Simulation summary

Q: What does LDA give for P substituting for Se (site 2 of 2) in SeO2 (space group Pmc21) (1 in 8)?
A: The total spin moment ms of the cell is 1 μ_B and the largest atomic spin magnetic moment is 0.244 μ_B.